DFT results

Within PBEsol, rhombohedral AlCaCu2(11-20) surface (space group R3m, no. 160) (8.3 Å film) is found to have a surface energy γ of 1.23 J/m². Within HSE06, the (101) surface of AuAgIn4 (space group P4/mmm) (15.1 Å film) is found to have a work function Φ of 4.01 eV.